Computed values

DFT (PBE) gives a sheet of WTaTe4 (+1.5% biaxial strain in its plane) a computed band gap of 0.00 eV.
DFT (PBEsol) gives rhombohedral LiAgTaNbO6 [R3] a computed band gap of 2.06 eV.
hybrid DFT (HSE06) gives tetragonal In2MoO6 [P4_2/mnm] (lattice parameters set to Ga2MoO6 values) a computed band gap of 2.84 eV.
DFT (r2SCAN) predicts that monoclinic Ge8S3Se2Te3 [C2/m] (6 GPa) has a computed band gap of 0.00 eV.